First-principles data

CuTi (space group P6̄m2), under an applied pressure of 2.5 GPa | DFT-PBEsol | density of states within about 0.2 eV of the Fermi energy 1.035 states/eV per atom | average vF 3.008 10⁵ m/s
Sn₂Ge₂P₂IBr, atomically thin sheet, biaxially strained in plane by +1.5% | hybrid DFT (HSE06) | calculated energy gap 1.45 eV
Al₂In₃BN₆ (space group P31m), uniaxial [0001] strain of +0.5% | DFT-PBE | lowest zone-center optical phonon frequency (negative if imaginary) 136.0 cm⁻¹
TiSiP₂I₂ (space group Pm) | rev-vdW-DF2 | density of states within about 0.2 eV of the Fermi energy 0.310 states/eV per atom
Al₄CdO₇ (space group C2/c), uniaxial [100] strain of +2.4% | rSCAN | calculated energy gap 3.78 eV
GeBiSbTe₄ (space group R3̄m), uniaxial [11̄00] strain of -1% | HSE03 | calculated energy gap 0.63 eV [experiment: unstrained GeBiSbTe4 (trigonal, R-3m): band gap 0.2 eV]
Ge₃SiO₈ (space group P2/m), biaxially strained by +2% in the (100) plane, cell otherwise fixed | DFT (r2SCAN) | electron band mass 0.28 m_e
Ga₄TeSe₃ (space group P3m1), uniaxial [11̄00] strain of -1.5% | PBE+D3(BJ) | mean transverse strain ε_trans 0.373 %